Simulation summary

r2SCAN meta-GGA gives TiWN2 in Pmm2 a cell length a of 2.790 angstrom, a lattice parameter b of 2.863 angstrom, a lattice constant c of 4.949 angstrom, a mass per unit volume of 10.91 g/cc and an average nearest-neighbor distance of 2.149 angstrom.
HSE06+D3(BJ) predicts that YAlSe3 in P3m1 has a calculated lowest direct bandgap of 1.822 eV.